Q: What does PBEsol give for the (110) facet of RhCo2Ni2Al5 [P4/mmm, tetragonal] (6.1 Å thick) (remark: doubtful)?
A: The electron spin polarization in an energy window around E_F is -0.61 %.

Q: What does MS-PBEl give for Cd2HgTe3 [Imm2]?
A: The computed band gap E_g is 0.3 eV.

Task: estimate the r²SCAN+SOC result for a neutral Pt-on-Zn antisite (5-fold site) in Y3Pt2Zn9 [C2/m] (28-atom cell, from the pure elements) (remark: doubtful: it includes the strain energy of another functional's geometry).
Answer: defect formation energy -1.1 eV

Q: What does PBEsol give for the (100) surface of LaNiSiN [P4/nmm] (9.5 Å film)?
A: The surface energy γ is 1.7 J/m^2.

Q: What does HSE06 give for Re_Mn in MnAgIn2Te4 [I-42m, tetragonal] (1-in-4 replacement)?
A: The total magnetic moment per cell is 15.01 Bohr magnetons and the largest on-site spin moment is 4.601 Bohr magnetons.

Q: What does BLYP give for In3Al2GaN5As [Cm] (remark: doubtful: it includes the strain energy of another functional's geometry)?
A: The formation enthalpy is -0.3 eV atom⁻¹.

Q: What does r2SCAN give for In_Au in Sc2AuAg3 [P4mm, tetragonal] (1-in-4 replacement)?
A: The DOS within ~0.4 eV of E_F is 0.314 states/eV per atom.

Task: estimate the v2-sregTM result for Se_P (3-fold site) in RhNiP [P31m, trigonal] (1-in-9 replacement).
Answer: DOS within ~0.4 eV of E_F 0.422 states/eV per atom

Task: estimate the HSE06 result for Ca4Pt3 [R-3m].
Answer: DOS within ~0.2 eV of E_F 0.329 states/eV per atom

Task: estimate the HSE06 result for a neutral Rh-on-Mn antisite in a sheet of RhMn3Te8 (36-atom cell).
Answer: DOS within ~0.4 eV of E_F 0.254 states/eV per atom, electron spin polarization in an energy window around E_F 48.35 %, total magnetic moment per cell 24.27 Bohr magnetons and largest on-site spin moment 3.702 Bohr magnetons

Q: What does PBEsol give for Ti2Ta2Zn [Fmmm, orthorhombic]?
A: The computed band gap E_g is 0.0 eV.

Task: estimate the PBEsol result for the (10-11) facet of La2Pd6In [P-3m1, trigonal] (7.7 Å thick).
Answer: surface energy γ 1.2 J/m^2

Q: What does PBEsol give for B substituting for C in Mn2ZrCSi [Cmcm] (1 in 6)?
A: The DOS within ~0.4 eV of E_F is 0.706 states/eV per atom, the electron spin polarization in an energy window around E_F is -0.99 %, the total magnetic moment per cell is 10.99 Bohr magnetons and the largest on-site spin moment is 0.921 Bohr magnetons.

Q: What does LDA give for Zn_Cr in NaCaCrH6 [F-43m, cubic] (1-in-4 replacement) (remark: doubtful: the moment doesn't fit the electron count, so bands are partly filled on this k-mesh)?
A: The total magnetic moment per cell is 8.444 Bohr magnetons and the largest on-site spin moment is 3.113 Bohr magnetons.

Task: estimate the HSE06 result for the (100) facet of famatinite-type In0.25Ga0.75N (9.3 Å thick).
Answer: valence band maximum below the vacuum level 4.7 eV

Q: What does PBEsol give for ordered Hf0.5Zr1.5Pt2AlBi [C2, monoclinic]?
A: The hole conductivity effective mass (directional harmonic mean) is 1.177 m_e and the E_mix (ref. Zr2Pt2AlBi and Hf2Pt2AlBi, both I-42d) is -0.375 meV/atom.